Simulation summary

Task: estimate the HSE06 hybrid DFT result for monoclinic Ag2Al2SeS3 in C2, no. 5.
Answer: Al–neighbour distance averaged over the 4 closest atoms 2.295 Å